At the HSE06+D3 level, hexagonal GeS2 [P63mc] shows a net magnetic moment μ of 0.00 μB per atom.

Measurements on NaNO2 (Imm2) find an optical gap of 3.14 eV (293 K). According to HSE, ferroelectric NaNO2 has a calculated minimum direct band gap of 4.59 eV.

At the DD-r2SCANH with spin-orbit coupling level, LaZnPO [P4/nmm] shows a smallest vertical gap relative to the band gap Eg, both from DD-r2SCANH of 0.00 eV.

At the r²SCAN level, the (21-30) hexagonal IrBa3 surface [P63/mcm] shows a vacuum work function of 2.31 eV.